compound	space group	system	functional	remark	result
AgBi<sub>2</sub>PO<sub>6</sub>	P2/m, #10	-	DFT (PBEsol)	doubtful: the gap is so narrow that the bands may be inverted	hole conductivity effective mass (directional harmonic mean) 1.646 m₀
ScTiAl4	F-43m	-	DFT (PBEsol)	-	incompressibility 104 GPa
RhPdZnAl	P4mm, #99	at 6 GPa	r2SCAN meta-GGA	-	relative volume change -2.997 %
YRu<sub>2</sub>Cu<sub>2</sub>C	P4/mmm, #123	-	DFT (PBEsol)	-	calculated band gap 0.00 eV